Crystal, System, Functional, Remark, C_Q(⁶⁷Zn) [MHz]
"InGaZnO₄ (amorphous, quench rate = 270 K/ps)", "Zn atom (bonded to 4 O at 1.94 to 2.01 Å), defect-free, quenched sample 5", HSE06 on r2SCAN geometries, such values missed their lab check; a learned potential made the glass, 18.4